Calculated properties

PET-OMat-S (machine-learned potential) gives tetragonal BaSrSn (P4/nmm, tetragonal) (remark: without LO-TO splitting) a highest zone-center phonon frequency of 129 cm⁻¹.